Computed values

compound, space group, system, theory, remark, result
"Si-N scission intermediate (SiCN model cluster: Si(OH)3-N(CH3)2, etchant: F⁻, solvent: water)", -, "3 further explicit waters, etchant at 1 mol/L, associative path; at this point: adduct", B3LYP-D4/C-PCM, -, length of the Si–N bond to the leaving group 2.071 Å; interatomic distance between Si and F in the new bond 1.740 Å; entering group–reaction centre–leaving group bond angle 171 deg
aqueous cleavage of the Si-Si bond of SiH-Si under the dimer of a nine-atom cage cut from Si(100) and capped with H (a cluster model of silicon) by HF, -, "3 more waters included explicitly, 1 mol dm⁻³ etchant, proceeds directly with no adduct", PBE0-D3(BJ)/SMD//B3LYP-D4, "this method missed its lab check; no saddle was found, so a constrained structure stands in for it", "Gibbs energy of the first transition state relative to the separated reactants (Si-F forms, Si-Si breaks and 2 H transfers, 25 °C) 121.9 kJ/mol"
Ru(0001) (clean surface), -, "tetrakis(ethylmethylamido)hafnium adsorbed on a full inhibitor layer of aniline (bound by aniline → C6H6N* + ½ H2; 1.9 per nm²), less one molecule per cell,, A = 1.57 nm² per cell", r2SCAN+rVV10, -, d_min(Hf_molecule–Ru_surface) 2.88 Å; height of the precursor Hf atom above the topmost heavy atom of the undisturbed layer 0.4 Å; net Bader charge of the adsorbed molecule 0.06 e
gas-phase dissociative electron attachment e⁻ + NiCpH → NiCp + H⁻, -, -, B2GP-PLYP-D3(BJ)//ωB97X-D3(BJ), not checked against measurements, minimum energy thermochemically required for the reaction at 0 K 1.67 eV
amorphous oxide with a metal composition of In:Ga:Zn = 1:3:6, -, "O atom (bonded to 1 In, 1 Ga and 2 Zn; 2.63 Å from the defect) at an O vacancy (charge 0; the missing O was bonded to 1 Ga and 3 Zn; nearest metals Zn at 1.5 Å, Ga at 1.5 Å, Zn at 2.0 Å, Zn at 2.3 Å and Zn at 3.4 Å)", DFT (r2SCAN), not checked against measurements; a learned potential made the glass; with the core hole its sign may differ, "O 1s XPS binding energy shift (initial-state approximation) referenced to the mean of all O sites in the defect-free film 0.26 eV; O 1s binding energy shift in the initial-state approximation, relative to the same atom without the defect 0.18 eV"
RhAl, Pm-3m, V_Rh–V_Al complex, PBEsol + transition-state theory with r2SCAN vibrations, the same calculation in r2SCAN missed its lab check on diffusion in compounds, "log₁₀ of the defect's own diffusivity (cm²/s, not multiplied by defect concentration) at 300 °C -18.7"
the Σ5 (430)/(100)[001] asymmetric tilt grain boundary in fcc Ir, -, -, r2SCAN + Landauer transport, this method missed its lab check; may not be converged, RA product 0.750 fΩ m²; electron reflection coefficient R (mean) 60.3 %; Landauer conductance per unit area 0.8044 ×10¹⁵ S/m²
dissociative ionization of gaseous W(CO)4(OH2) by electron impact to give W(CO)3(OH2) + CO⁺ + 2 e⁻, -, -, B2GP-PLYP-D3(BJ)//ωB97X-D3(BJ), not checked against measurements, minimum energy thermochemically required for the reaction at 0 K 15.98 eV
gas-phase reaction TaHBr4 → TaBr3 + HBr, -, -, r2SCAN-D4//PBE0-D3(BJ), not checked against measurements; a ground state's spin is unsure, ΔH_298K for the reaction 255.8 kJ/mol
ZnO, P6_3mc, "WZ, (0001)[1-100] shear loading, other σij = 0", DFT (r2SCAN), on a k-mesh that may miss the band edges, computed E_gap (shear strain = 0%) 1.23 eV; computed E_gap (shear strain = 1.4%) 1.23 eV; computed E_gap (shear strain = 3.5%) 1.21 eV; computed E_gap (shear strain = 7%) 1.18 eV; computed E_gap (shear strain = 10.5%) 1.14 eV; computed E_gap (shear strain = 14%) 1.10 eV
aqueous oxidation of the Ge-Ge bond of Ge(SiH3)2(OH)-GeH3 (a cluster model of SiGe) by peracetic acid, -, "one-step oxidation pathway at c_etchant = 1 M, model with 3 additional explicit H₂O", ωB97M-V/C-PCM//B3LYP-D4, this method missed its lab check, "Gibbs energy change ΔG for forming the prereaction complex from the separated reactants at 25 °C 26.9 kJ/mol; relative Gibbs energy of the post-reaction complex (25 °C, separated reactants as zero) -346.0 kJ/mol"
[Ti(OH)3(H2O)3]⁺(aq), -, "six-coordinate, distorted octahedral, singlet spin state", ωB97M-V/SMD//B3LYP-D4 with no outer waters, -, highest occupied molecular orbital (HOMO) energy -11.354 eV; lowest virtual orbital energy εL (possibly a diffuse state) 0.302 eV; ΔE_solv (continuum model) -396.4 kJ/mol; dipole moment in the center-of-mass frame 14.36 D
interstitial H near the interface of pseudomorphic Al0.25Ga0.75N on GaN(0001), -, "0.1 Å into the Al0.25Ga0.75N from interface 2, the N face, (000-1), of GaN against Al0.25Ga0.75N, bonded to 1 Ga + 1 N at charge +1, bonded to 1 Al + 2 Ga at charge -1", DFT (r2SCAN), one site in one model; its depth differs with its charge; the same calculation in HSE06 missed its lab check, U_eff = E(q+1) + E(q−1) − 2E(q) at q = 0 -1.54 eV
ligand-exchange pathway from NbF5 + Si2H6 to NbHF4 + SiH3SiH2F in the gas phase, -, -, CCSD(T)//ωB97X-D3(BJ), not checked against measurements, 298 K reaction enthalpy 42.5 kJ/mol
gas-phase reaction Ti(NH2)(OMe)3 → Ti(NH2)(OMe)2 + OMe, -, -, ωB97M-V//PBE0-D3(BJ), "not checked against measurements; unsure, as CCSD(T) disagrees", bond dissociation enthalpy (BDE) at 298 K 374.1 kJ/mol; G(products) − G(reactants) at 298 K and 1 bar 324 kJ/mol; G(products) − G(reactants) at 500 K and 1 bar 288 kJ/mol; G(products) − G(reactants) at 700 K and 1 bar 252 kJ/mol
SiI4 on clean α-Al2O3(0001), -, "molecular adsorption, coverage 0.73 nm⁻²", ωB97M-V//r2SCAN+rVV10, "not checked against measurements; at best metastable, as a reacted form is lower in r2SCAN+rVV10", Ead (negative values indicate attraction to the surface) -1.09 eV